Calculated properties

formula; symmetry; functional; remark; magnetic moment per atom [Bohr magnetons per atom]
MnBaTe2; Pnma, #62; r²SCAN+rVV10; -; 0.00
HgBeGe2As4; I-4, #82; r2SCAN meta-GGA; -; 0.00
Hf3B3C; Cmcm, #63; GGA-PBEsol; -; 0.00
CdAg2SiTe2Se2; P1, #1; r2SCAN meta-GGA; -; 0.00
RbNa2TaO4; I-42m; r2SCAN meta-GGA; -; 0.00
Zn2SiTe4; Pnma, #62; r2SCAN meta-GGA; -; 0.00
Al4SiO8; C2/m, #12; r2SCAN meta-GGA; -; 0.00
Cu2BaO4; I4_1/a, #88; r²SCAN+U; -; 0.00
Zr21S8; I4/m, #87; r2SCAN meta-GGA; -; 0.00
cubic ScF3; -; r2SCAN meta-GGA; -; 0.00
In2Ba4N; I4_1/amd, #141; r2SCAN meta-GGA; the magnetic order is undecided; 0.11
ZnAgCa; C2/m, #12; r2SCAN meta-GGA; -; 0.00